Calculations on Li6CoCrO4F4 [P2/m, monoclinic] with r2SCAN+U yield a magnetic moment of 0.0 μB per atom.